RbK2LaBr6 [R3], neutral La vacancy, 40-atom cell / r2SCAN meta-GGA / average outward breathing displacement of the defect's nearest neighbours -0.301 Å / displacement d_max of the most displaced host atom 0.805 Å
Sr2IrPt3Ga4 [P-4m2], neutral Ga-on-Pt antisite (4-fold site), 30-atom cell / r2SCAN meta-GGA / average outward breathing displacement of the defect's nearest neighbours 0.016 Å / displacement d_max of the most displaced host atom 0.081 Å
BaCaGeS4 [P2_1/m, #11], neutral Ge-on-Ca antisite, 56 atoms/cell / r2SCAN meta-GGA / average outward breathing displacement of the defect's nearest neighbours 0.031 Å / displacement d_max of the most displaced host atom 0.397 Å
Y2Ir3AuSi4 [C222, #21], neutral Si vacancy (site 2 of 3), 40 atoms/cell / GGA-PBEsol / average outward breathing displacement of the defect's nearest neighbours -0.094 Å / displacement d_max of the most displaced host atom 0.095 Å
MgPb3S2Se2 [Pmm2, #25], neutral Se vacancy (site 1 of 2), 32 atoms/cell / r2SCAN meta-GGA / average outward breathing displacement of the defect's nearest neighbours -0.042 Å / displacement d_max of the most displaced host atom 0.315 Å
Ir3RhAl6 [P3m1], neutral Rh-on-Al antisite (site 5 of 6), 30-atom cell / r2SCAN meta-GGA / average outward breathing displacement of the defect's nearest neighbours 0.069 Å / displacement d_max of the most displaced host atom 0.093 Å
CuZn2GaSe4 [R3m, #160], neutral Zn-on-Cu antisite, 32 atoms/cell / r2SCAN meta-GGA / average outward breathing displacement of the defect's nearest neighbours 0.061 Å / displacement d_max of the most displaced host atom 0.122 Å
Ga5Al3Se4S4 [P3m1], neutral S vacancy (site 2 of 4), 48-atom cell / r2SCAN+D3(BJ) / average outward breathing displacement of the defect's nearest neighbours -0.255 Å / displacement d_max of the most displaced host atom 0.255 Å
BaSr4Ca4 [I4/mmm], neutral Ba-on-Sr antisite, 27-atom cell / r2SCAN meta-GGA / average outward breathing displacement of the defect's nearest neighbours 0.024 Å / displacement d_max of the most displaced host atom 0.044 Å
Mg3Rh3In [R-3m, #166], neutral In-on-Mg antisite, 28 atoms/cell / r2SCAN meta-GGA / average outward breathing displacement of the defect's nearest neighbours 0.001 Å / displacement d_max of the most displaced host atom 0.051 Å
MgSc2Sn [P4/mmm], neutral Mg-on-Sn antisite, 32-atom cell / r2SCAN meta-GGA / average outward breathing displacement of the defect's nearest neighbours -0.006 Å / displacement d_max of the most displaced host atom 0.035 Å
Co2PtNi2Al5 [P4mm], neutral Al vacancy (next to 8 Co), 40-atom cell / r2SCAN meta-GGA / average outward breathing displacement of the defect's nearest neighbours -0.023 Å / displacement d_max of the most displaced host atom 0.085 Å
Mo3ReS6Se2 [Pmm2, #25], neutral S vacancy (next to 2 Mo and 1 Re), 24 atoms/cell / r2SCAN+D3(BJ) / average outward breathing displacement of the defect's nearest neighbours 0.057 Å / displacement d_max of the most displaced host atom 0.130 Å
LaNi3Zn2 [P6/mmm, #191], neutral La vacancy, 36 atoms/cell / r2SCAN meta-GGA / average outward breathing displacement of the defect's nearest neighbours 0.028 Å / displacement d_max of the most displaced host atom 1.382 Å
Zn4S2SeTe [P3m1, #156], neutral S vacancy (site 1 of 4), 48 atoms/cell / r2SCAN meta-GGA / average outward breathing displacement of the defect's nearest neighbours -0.276 Å / displacement d_max of the most displaced host atom 0.869 Å
PtCu3Al3 [R3m, #160], neutral Pt-on-Al antisite (next to 6 Al and 6 Cu), 28 atoms/cell / r2SCAN meta-GGA / average outward breathing displacement of the defect's nearest neighbours 0.032 Å / displacement d_max of the most displaced host atom 0.068 Å
MgAg5Ga6 [C2/m, #12], neutral Ga vacancy (site 2 of 2), 36 atoms/cell / r2SCAN meta-GGA / average outward breathing displacement of the defect's nearest neighbours -0.048 Å / displacement d_max of the most displaced host atom 0.202 Å
Y3Pt4Ge4 [C2/m, #12], neutral Ge vacancy (3-fold site), 33 atoms/cell / r2SCAN meta-GGA / average outward breathing displacement of the defect's nearest neighbours 0.021 Å / displacement d_max of the most displaced host atom 0.123 Å
In4GaBAs6 [P1], neutral As vacancy (site 5 of 6), 36-atom cell / r2SCAN meta-GGA (remark: doubtful: the result may have an error that comes from the set-up or the analysis) / average outward breathing displacement of the defect's nearest neighbours 0.737 Å
CaLaCo4P4 [P4/mmm, #123], neutral La-on-Co antisite, 40 atoms/cell / r2SCAN meta-GGA / average outward breathing displacement of the defect's nearest neighbours 0.389 Å / displacement d_max of the most displaced host atom 1.312 Å
BaTeI [C2/m, #12], neutral I vacancy, 30 atoms/cell / r2SCAN meta-GGA / average outward breathing displacement of the defect's nearest neighbours 0.239 Å / displacement d_max of the most displaced host atom 0.285 Å
Na2AcYSe4 [P2/m, #10], neutral Ac vacancy, 32 atoms/cell / r2SCAN meta-GGA / average outward breathing displacement of the defect's nearest neighbours -0.067 Å / displacement d_max of the most displaced host atom 0.206 Å
TaPdCu4 [F-43m, #216], neutral Cu vacancy, 24 atoms/cell / r2SCAN meta-GGA / average outward breathing displacement of the defect's nearest neighbours -0.132 Å / displacement d_max of the most displaced host atom 0.158 Å
ZrCrNi4 [F-43m], neutral Ni-on-Zr antisite, 24-atom cell / GGA-PBEsol (remark: not the ground state) / average outward breathing displacement of the defect's nearest neighbours -0.064 Å / displacement d_max of the most displaced host atom 0.204 Å
V6MnIn [Pm-3, #200], neutral In vacancy, 32 atoms/cell / r2SCAN meta-GGA / average outward breathing displacement of the defect's nearest neighbours -0.085 Å / displacement d_max of the most displaced host atom 0.086 Å
SrAuZn11 [P-1], neutral Zn vacancy (next to 1 Au, 1 Sr and 12 Zn), 26-atom cell / r2SCAN meta-GGA / average outward breathing displacement of the defect's nearest neighbours -0.004 Å / displacement d_max of the most displaced host atom 0.105 Å
CdZn5S3Se3 [R3, #146], neutral S vacancy (site 3 of 3), 24 atoms/cell / r2SCAN meta-GGA / average outward breathing displacement of the defect's nearest neighbours -0.235 Å / displacement d_max of the most displaced host atom 0.976 Å
K3Nb2BiO9 [P-3m1, #164], neutral K vacancy (site 1 of 2), 30 atoms/cell / r2SCAN meta-GGA / average outward breathing displacement of the defect's nearest neighbours 0.020 Å / displacement d_max of the most displaced host atom 0.057 Å
GaI2 [C2], neutral Ga vacancy (4-fold site), 48-atom cell / HSE06 hybrid DFT / average outward breathing displacement of the defect's nearest neighbours -0.112 Å / displacement d_max of the most displaced host atom 2.445 Å
cesium chlorostannate [P-3m1, #164], neutral Cl vacancy, 27 atoms/cell / HSE06 hybrid DFT / average outward breathing displacement of the defect's nearest neighbours 0.048 Å / displacement d_max of the most displaced host atom 0.259 Å
AcYTl2Se4 [P2/m, #10], neutral Y-on-Tl antisite (site 1 of 2), 32 atoms/cell / r2SCAN meta-GGA / average outward breathing displacement of the defect's nearest neighbours -0.275 Å / displacement d_max of the most displaced host atom 0.325 Å
MnAuCu6 [P-6m2, #187], neutral Cu vacancy (site 1 of 2), 24 atoms/cell / r2SCAN meta-GGA (remark: not the ground state) / average outward breathing displacement of the defect's nearest neighbours -0.018 Å / displacement d_max of the most displaced host atom 0.146 Å